When gallium aluminum nitride (Ga3AlN4) (P-43m, cubic) (at 300 K) is calculated with DFT-r2SCAN, the upper cut-off frequency enclosing 50% of the integrated spectral thermal conductivity κ(ω) for 100 nm grains is 144 1/cm and the upper cut-off frequency enclosing 90% of the integrated spectral thermal conductivity κ(ω) for 100 nm grains is 239 1/cm. We ran DFT-r2SCAN on YBi2InO6 (P21/c) (at 300 K) and found that its upper cut-off frequency enclosing 50% of the integrated spectral thermal conductivity κ(ω) for 100 nm grains is 70 1/cm and its upper cut-off frequency enclosing 90% of the integrated spectral thermal conductivity κ(ω) for 100 nm grains is 201 1/cm.